Computed values

Formula; Space group; Theory; Calculated least direct gap by G0W0 with spin-orbit coupling [eV]; Calculated excess of the least direct gap over the band gap by G0W0 with spin-orbit coupling [eV]
orthorhombic strontium stannate; Pnma, #62; G₀W₀@r2SCAN (with r2SCAN's spin-orbit coupling added); 4.15; 0.06
Zn3Al2Te6; R3, #146; G₀W₀@r2SCAN (with r2SCAN's spin-orbit coupling added); 2.73; 0.04
Zn2TaN3; Cmc21, #36; G₀W₀@r2SCAN (with r2SCAN's spin-orbit coupling added); 3.69; 0.09
CdZnTe2; I-42d, #122; G₀W₀@r2SCAN (with r2SCAN's spin-orbit coupling added); 1.83; 0.00
wurtzite lithium chloride; -; G₀W₀@r2SCAN; 9.42; 0.00
Cd5SeS4; R3m, #160; G₀W₀@r2SCAN (with r2SCAN's spin-orbit coupling added); 1.89; 0.00
zirconium nitride fluoride (ZrNF); P21/c, #14; G₀W₀@r2SCAN (with r2SCAN's spin-orbit coupling added); 3.99; 0.46
Lu3AlO6; R-3, #148; G₀W₀@r2SCAN (with r2SCAN's spin-orbit coupling added); 6.76; 0.11